| Compound | Space group | Method | Result |
|---|---|---|---|
| Ta-W-Ni compound TaW2Ni | P4/nmm | PBE | average volume per atom 15.3 Å³/atom |
| Cs3LuI6 (cesium lutetium iodide) | C2 | HSE06 | computed direct gap E_g^dir 4.86 eV |
| PtSbTe | P213 | PBE | density ρ 10.08 g/cm3; energy relative to the most stable decomposition products 34 meV atom⁻¹; cohesion energy 3.94 eV/atom; N(E_F) 0.46 per eV per atom |
| CsCu2F6 (cesium copper fluoride) | I41/amd | r2SCAN | ΔH_f -2.14 eV/atom |
| La-Ti-Bi compound La3TiBi5 | P63/mcm | r²SCAN+rVV10 | density ρ 9.43 g/cm3; energy relative to the most stable decomposition products -19 meV atom⁻¹; cohesion energy 4.34 eV/atom; N(E_F) 0.33 per eV per atom |
| CeAs5 (cerium arsenide) | P21/m | r2SCAN | density ρ 5.89 g/cm3; cohesion energy 3.60 eV/atom; N(E_F) 0.09 per eV per atom |
| iron(IV) fluoride | P21/c | HSE06 | net magnetic moment μ 0.00 μB per atom |
| La2Cu2O5 (lanthanum copper oxide) | P42/m | r2SCAN | density ρ 6.59 g/cm3; energy relative to the most stable decomposition products 25 meV atom⁻¹; cohesion energy 5.70 eV/atom |
| LiSc4Si3 | P-31m | PBE | density ρ 2.94 g/cm3; energy relative to the most stable decomposition products 80 meV atom⁻¹; cohesion energy 4.60 eV/atom; N(E_F) 0.59 per eV per atom |
| FeSb2O6 | P42/mnm | r²SCAN+U | modulus of rigidity (G) 98 GPa; Young's modulus E 253 GPa |
| zirconium monoboride | Cmcm | r2SCAN | ΔH_f -0.73 eV/atom |
| Zn2Fe3MoO8 | Cm | HSE06 | computed direct gap E_g^dir 1.44 eV; density ρ 5.67 g/cm3 |
| potassium iron trifluoride | R-3m | r2SCAN | density ρ 3.65 g/cm3; energy relative to the most stable decomposition products 12 meV atom⁻¹; cohesion energy 4.31 eV/atom |
| TiSi2S4Br3 | Imma | r2SCAN | ΔH_f -1.01 eV/atom |
| HfP2 | Pnma | r2SCAN | net magnetic moment μ 0.00 μB per atom |
| Rb2NpF6 (rubidium neptunium fluoride) | Cmcm | r2SCAN | largest local moment 2.58 μ_B; μ_0M_s 0.00 T; energetic preference for ferromagnetism over the lowest-lying alternative ordering -2 meV per magnetic atom |